Simulation summary

Mg5ZnO6 [Cmmm], point defect V_{O}^0 (site 4 of 4), 24 atoms per supercell, pure elements as reference by SevenNet-l3i5 (machine-learned potential) => energy of formation 5.45 eV
SnGe6C [P3m1], point defect V_{Sn}^0, 32 atoms per supercell, pure elements as reference by SCAN (remark: doubtful: it includes the strain energy of another functional's geometry) => energy of formation 3.44 eV
In2Al2PAs3 [R3m], point defect V_{As}^0 (next to 4 In), 32 atoms per supercell, pure elements as reference by GGA-PBEsol => energy of formation 2.08 eV
Cs3RbF4 [Pm-3m], point defect V_{F}^0 (next to 6 Cs), 32 atoms per supercell, pure elements as reference by r2SCAN+D3(BJ) => energy of formation 6.44 eV
TaWAl6 [P4/mmm], point defect W_{Ta}^0, 32 atoms per supercell, pure elements as reference by GGA-PBEsol (remark: doubtful: the cells may differ in a second way, such as a distortion that only some of them made, so their differences needn't come from the stated change) => energy of formation 0.79 eV
ZrTi2H3 [Ama2], point defect Ti_{Zr}^0, 24 atoms per supercell, pure elements as reference by DFT-LDA (remark: doubtful: it includes the strain energy of another functional's geometry) => energy of formation 0.37 eV
GaSe, point defect Se_{Ga}^0 in a sheet, Ga-rich environment, 36 atoms per supercell by GGA-PBEsol => energy of formation 4.03 eV
HfCo2 [Fd-3m], point defect V_{Hf}^0, Hf-rich environment, 24 atoms per supercell by GGA-PBEsol => energy of formation 2.37 eV
Mg4H2O5 [P-3m1], point defect V_{O}^0 (site 2 of 3), 44 atoms per supercell, pure elements as reference by PBE+D3(BJ) => energy of formation 3.94 eV
cubic La2O3 [Ia-3], point defect O_{i}^0, La-rich environment, 40 atoms per supercell by GGA-PBEsol => energy of formation 5.96 eV
In6NP5 [P2], point defect In_{P}^0 (site 3 of 3), 24 atoms per supercell, pure elements as reference by r2SCAN meta-GGA (remark: doubtful: it includes the strain energy of another functional's geometry) => energy of formation 2.21 eV
Mg2SSe [P-4m2], point defect S_{i}^0, 32 atoms per supercell, pure elements as reference by PET-OMat-S+D3(BJ) (machine-learned potential) => energy of formation 0.99 eV